rev-vdW-DF2 run on hydroxylated α-cristobalite SiO2(101) (single silanols, 4.9 OH/nm²), band of the antisymmetric C-H stretch of CH3 bonded to O (6 modes per cell) at the reacting site after the step O-H* + Hf(OMe)4 → O-Hf(OMe)3* + MeOH, slab model with a cell area of 1.6 nm² (remark: the product may have lower forms) finished: mean length of the bonds involved in the stretch = 1.104 angstrom
r2SCAN+rVV10 run on fluorinated monoclinic HfO2(-111), with 18.3 F per nm², band of the Hf-F stretch of F bonded to Hf (6 modes per cell), slab model with a cell area of 1.3 nm² finished: mean length of the bonds involved in the stretch = 1.890 angstrom, Cartesian interatomic force constant along the bond = 25.1 eV/Å²
DFT-PBEsol run on H-covered Ge(001)-2×1, band of the Ge-H stretch of GeH bonded to two Ge (one mode per cell) at the reacting site after the step H* + H* → H2(g) (with both atoms from the first of two neighbouring top atoms that aren't dimerised (GeH-H and GeH-H); each site atom also has an outer H), 2.6 nm² cell (remark: the product may have lower forms) finished: mean length of the bonds involved in the stretch = 1.552 angstrom
DFT-PBEsol run on amorphous Al2O3 with 7.2 F per nm², band of the Al-F stretch of F bonded to Al (the higher in wavenumber of 2 such; one mode per cell), 1.1 nm² cell (remark: one small patch, and a learned potential made the glass) finished: mean length of the bonds involved in the stretch = 1.641 angstrom